{"formula": "Cu₂NiS₄Si", "sg": "Fmm2", "xc": "r²SCAN", "plasma frequency [eV]": 0.75, "rms Fermi velocity [×10⁵ m/s]": 1.47, "resistivity times mean free path [×10⁻¹⁶ Ω m²]": 154, "lowest plasma frequency [eV]": 0.62, "highest plasma frequency [eV]": 0.96, "resistivity times mean free path along best axis [×10⁻¹⁶ Ω m²]": 127}
{"formula": "Np₂Rb₃Se₆U", "sg": "C2/m", "xc": "r2SCAN+rVV10", "mean Bader charge (Rb) [e]": 0.79, "mean Bader charge (U) [e]": 1.86, "mean Bader charge (Np) [e]": 1.78, "mean Bader charge (Se) [e]": -1.30}
{"formula": "B₆BaNi₁₂", "sg": "R3̄m", "xc": "r²SCAN", "mean Bader basin volume (Ba) [Å³]": 21.4, "mean Bader basin volume (Ni) [Å³]": 10.6, "mean Bader basin volume (B) [Å³]": 8.1}
{"formula": "F₆IrNa₃", "sg": "P2₁/c", "xc": "HSE06", "calculated least direct gap [eV]": 4.79, "calculated band gap with spin-orbit coupling [eV]": 4.49, "calculated least direct gap with spin-orbit coupling [eV]": 4.49}